Rh3In [I4/mmm] by HSE06 -> calculated energy gap 0.00 eV
K4U3ZrS8 [R-3m] by r²SCAN+rVV10 -> average QTAIM atomic volume of K 20.4 Å³, average QTAIM atomic volume of U 21.2 Å³, average QTAIM atomic volume of Zr 14.5 Å³, average QTAIM atomic volume of S 30.8 Å³